DFT results

Within r²SCAN + transition-state theory, amorphous Ga2O3 containing an H_i defect (180-atom sample no. 7) (remark: a learned potential made the glass; not checked against measurements) is found to have a H/D diffusivity ratio, DH/DD, at 100 °C of 1.9, a H/D diffusivity ratio, DH/DD, at 200 °C of 1.7, a H/D diffusivity ratio, DH/DD, at 300 °C of 1.5 and a H/D diffusivity ratio, DH/DD, at 400 °C of 1.5.
interstitial H in amorphous In-Ga-Zn oxide (In:Ga:Zn = 4:1:1) (174-atom sample no. 4) was studied in r²SCAN + transition-state theory (remark: a learned potential made the glass; not checked against measurements), where its H/D diffusivity ratio, DH/DD, at 100 °C equals 1.2, its H/D diffusivity ratio, DH/DD, at 200 °C equals 1.2, its H/D diffusivity ratio, DH/DD, at 300 °C equals 1.3 and its H/D diffusivity ratio, DH/DD, at 400 °C equals 1.3.
H interstitial in amorphous In-Ga-O (In:Ga = 1:2) (180-atom sample no. 2) was studied in r²SCAN + transition-state theory (remark: a learned potential made the glass; not checked against measurements), where its H/D diffusivity ratio, DH/DD, at 100 °C equals 2.8, its H/D diffusivity ratio, DH/DD, at 200 °C equals 2.3, its H/D diffusivity ratio, DH/DD, at 300 °C equals 2.0 and its H/D diffusivity ratio, DH/DD, at 400 °C equals 1.8.
Within r²SCAN + transition-state theory, amorphous indium gallium zinc oxide (In:Ga:Zn = 2:1:1 in atomic ratio) with interstitial hydrogen (171-atom sample no. 6) (remark: a learned potential made the glass; not checked against measurements) is found to have a H/D diffusivity ratio, DH/DD, at 100 °C of 1.9, a H/D diffusivity ratio, DH/DD, at 200 °C of 1.7, a H/D diffusivity ratio, DH/DD, at 300 °C of 1.6 and a H/D diffusivity ratio, DH/DD, at 400 °C of 1.5.
Within r²SCAN + transition-state theory, interstitial H in amorphous In-Zn oxide (In:Zn = 1:1) (162-atom sample no. 7) (remark: a learned potential made the glass; not checked against measurements) is found to have a H/D diffusivity ratio, DH/DD, at 100 °C of 1.9, a H/D diffusivity ratio, DH/DD, at 200 °C of 1.8, a H/D diffusivity ratio, DH/DD, at 300 °C of 1.7 and a H/D diffusivity ratio, DH/DD, at 400 °C of 1.6.
Within r²SCAN + transition-state theory, H interstitial in amorphous In-Zn-O (In:Zn = 2:1) (168-atom sample no. 4) (remark: a learned potential made the glass; not checked against measurements) is found to have a H/D diffusivity ratio, DH/DD, at 100 °C of 1.7, a H/D diffusivity ratio, DH/DD, at 200 °C of 1.6, a H/D diffusivity ratio, DH/DD, at 300 °C of 1.6 and a H/D diffusivity ratio, DH/DD, at 400 °C of 1.6.